First-principles data

binary-encounter-Bethe (BEB) theory on Hartree-Fock orbitals with an ωB97M-V threshold gives gaseous MoCp(allyl) (name: (allyl)(cyclopentadienyl)molybdenum) (remark: not checked against measurements; Hartree-Fock's electronic state may differ from DFT's; a ground state's spin is unsure) an electron-impact ionization rate coefficient (Maxwellian electrons, kT = 2 eV) of 1.5e-15 m³/s, an electron-impact ionization rate coefficient (Maxwellian electrons, kT = 3 eV) of 8.5e-15 m³/s, an electron-impact ionization rate coefficient (Maxwellian electrons, kT = 5 eV) of 4.2e-14 m³/s and an electron-impact ionization rate coefficient (Maxwellian electrons, kT = 10 eV) of 1.9e-13 m³/s.
binary-encounter-Bethe (BEB) theory on Hartree-Fock orbitals with an ωB97M-V threshold gives gaseous TaH4 (name: tantalum tetrahydride) (remark: not checked against measurements; Hartree-Fock's electronic state may differ from DFT's) an electron-impact ionization rate coefficient (Maxwellian electrons, kT = 2 eV) of 3.2e-16 m³/s, an electron-impact ionization rate coefficient (Maxwellian electrons, kT = 3 eV) of 2.2e-15 m³/s, an electron-impact ionization rate coefficient (Maxwellian electrons, kT = 5 eV) of 1.3e-14 m³/s and an electron-impact ionization rate coefficient (Maxwellian electrons, kT = 10 eV) of 5.9e-14 m³/s.
binary-encounter-Bethe (BEB) theory on Hartree-Fock orbitals with an ωB97M-V threshold gives gaseous AlMe2(NEtMe) (name: (ethylmethylamido)dimethylaluminium) (remark: not checked against measurements) an electron-impact ionization rate coefficient (Maxwellian electrons, kT = 2 eV) of 5.8e-16 m³/s, an electron-impact ionization rate coefficient (Maxwellian electrons, kT = 3 eV) of 4.1e-15 m³/s, an electron-impact ionization rate coefficient (Maxwellian electrons, kT = 5 eV) of 2.6e-14 m³/s and an electron-impact ionization rate coefficient (Maxwellian electrons, kT = 10 eV) of 1.3e-13 m³/s.
binary-encounter-Bethe (BEB) theory on Hartree-Fock orbitals with an ωB97M-V threshold predicts that gaseous TaF4(SMe) (name: tetrafluoro(methanethiolato)tantalum) (remark: not checked against measurements; Hartree-Fock's electronic state may differ from DFT's) has an electron-impact ionization rate coefficient (Maxwellian electrons, kT = 2 eV) of 1.7e-16 m³/s, an electron-impact ionization rate coefficient (Maxwellian electrons, kT = 3 eV) of 1.5e-15 m³/s, an electron-impact ionization rate coefficient (Maxwellian electrons, kT = 5 eV) of 1.1e-14 m³/s and an electron-impact ionization rate coefficient (Maxwellian electrons, kT = 10 eV) of 6.6e-14 m³/s.
binary-encounter-Bethe (BEB) theory on Hartree-Fock orbitals with an ωB97M-V threshold predicts that gaseous Al(iPr)2 (name: diisopropylaluminium) (remark: not checked against measurements) has an electron-impact ionization rate coefficient (Maxwellian electrons, kT = 2 eV) of 1.3e-15 m³/s, an electron-impact ionization rate coefficient (Maxwellian electrons, kT = 3 eV) of 6.6e-15 m³/s, an electron-impact ionization rate coefficient (Maxwellian electrons, kT = 5 eV) of 3.3e-14 m³/s and an electron-impact ionization rate coefficient (Maxwellian electrons, kT = 10 eV) of 1.5e-13 m³/s.
binary-encounter-Bethe (BEB) theory on Hartree-Fock orbitals with an ωB97M-V threshold gives gaseous CH4 (name: methane) (remark: not checked against measurements) an electron-impact ionization rate coefficient (Maxwellian electrons, kT = 2 eV) of 2.7e-17 m³/s, an electron-impact ionization rate coefficient (Maxwellian electrons, kT = 3 eV) of 3.7e-16 m³/s, an electron-impact ionization rate coefficient (Maxwellian electrons, kT = 5 eV) of 3.5e-15 m³/s and an electron-impact ionization rate coefficient (Maxwellian electrons, kT = 10 eV) of 2.2e-14 m³/s.
binary-encounter-Bethe (BEB) theory on Hartree-Fock orbitals with an ωB97M-V threshold gives gaseous InFBr (name: bromofluoroindium) (remark: not checked against measurements) an electron-impact ionization rate coefficient (Maxwellian electrons, kT = 2 eV) of 2.4e-16 m³/s, an electron-impact ionization rate coefficient (Maxwellian electrons, kT = 3 eV) of 1.9e-15 m³/s, an electron-impact ionization rate coefficient (Maxwellian electrons, kT = 5 eV) of 1.2e-14 m³/s and an electron-impact ionization rate coefficient (Maxwellian electrons, kT = 10 eV) of 6e-14 m³/s.
binary-encounter-Bethe (BEB) theory on Hartree-Fock orbitals with an ωB97M-V threshold gives gaseous GaMeBr2 (name: dibromo(methyl)gallium) (remark: not checked against measurements) an electron-impact ionization rate coefficient (Maxwellian electrons, kT = 2 eV) of 3.8e-16 m³/s, an electron-impact ionization rate coefficient (Maxwellian electrons, kT = 3 eV) of 3.2e-15 m³/s, an electron-impact ionization rate coefficient (Maxwellian electrons, kT = 5 eV) of 2.1e-14 m³/s and an electron-impact ionization rate coefficient (Maxwellian electrons, kT = 10 eV) of 1e-13 m³/s.